Formula & Symmetry & System & Method & Result \\
\hline
Zr$_2$FeIr & P4/mmm & - & PBEsol & isotropic Poisson ratio (VRH) 0.360; aggregate compressional wave velocity V$_P$ 4.904 km/s; v$_t$ (polycrystal) 2.291 km/s; Θ$_D$ (elastic) 301.0 K \\
AgAu$_7$CuSn$_2$ & Cm & -1.5% uniaxial strain along [100] & PET-OMat-S (machine-learned potential) & ΔE vs. the undeformed cell 0.456 meV per atom; uniaxial stress (+ tensile, − compressive) -0.484 GPa \\
Ti$_2$CoVSi$_2$ & R3m & - & MN15-L & density of electronic states g(E) within roughly 0.2 eV on either side of the Fermi level 0.220 states/eV per atom; spin polarization P close to the Fermi level -37.92 %; highest spin magnetic moment among all atomic sites 2.047 μB \\
Ti6CSe2 & C2/m & -2.4% biaxial strain in the (001) plane & r2SCAN & lattice parameter a 9.967 Å; lattice parameter b 3.225 Å; unit-cell edge length c 8.115 Å; density 5.821 g/cm^3; mean distance to the closest neighbouring atom 2.308 Å; shortest bond length from Ti to its first coordination sphere 2.115 Å \\